First-principles data

HISS run on HfAgGe2 [P4/nmm], (101) surface, 10.7 Å film (remark: doubtful: it includes the strain energy of another functional's geometry) finished: surface energy per unit area = 1.58 J/m^2
HSE run on Nb5Te4 [I4/m], (101) surface, 3.4 Å film (remark: doubtful: it includes the strain energy of another functional's geometry) finished: surface energy per unit area = 1.10 J/m^2
r²SCAN run on HfAlC2 [P4/mmm], (110) face, thickness t = 9.0 Å finished: surface energy per unit area = 1.33 J/m^2
PET-MAD-S 1.6 (machine-learned potential) run on RbMo3Se3 [P6_3/m], (10-10) face, thickness t = 8.0 Å finished: surface energy per unit area = 0.18 J/m^2
EAM (force field) run on TiTaW2 [F-43m], (110) face, thickness t = 9.0 Å finished: surface energy per unit area = 2.08 J/m^2
CHGNet 0.3.0 (machine-learned potential) run on PbFCl-type NdSF, (100) face, thickness t = 9.7 Å finished: surface energy per unit area = 0.67 J/m^2
HSEsol run on MgCd2STe2 [P3m1], (11-20) surface, 11.0 Å film (remark: doubtful: it includes the strain energy of another functional's geometry) finished: surface energy per unit area = 0.29 J/m^2
r2SCAN+rVV10 run on Y3AsS2 [Immm], (100) face, thickness t = 3.9 Å finished: surface energy per unit area = 1.35 J/m^2
r²SCAN run on CaO3 [Aea2], (100) face, thickness t = 11.3 Å finished: surface energy per unit area = 0.64 J/m^2
r²SCAN run on MnFe3PtNi3 [P4mm], (110) face, thickness t = 3.7 Å finished: surface energy per unit area = 2.19 J/m^2
HSE12s run on RbAuTe [P6_3/mmc], (11-20) face, thickness t = 7.0 Å (remark: doubtful: it includes the strain energy of another functional's geometry) finished: surface energy per unit area = 0.16 J/m^2
HISS run on SrNiF6 [R-3m], (11-20) face, thickness t = 10.7 Å (remark: doubtful: it includes the strain energy of another functional's geometry) finished: surface energy per unit area = 0.21 J/m^2